r²SCAN+rVV10 run on PtSnS4 (space group R-3m) finished: shear modulus μ = 27 GPa, Young's modulus of elasticity = 68 GPa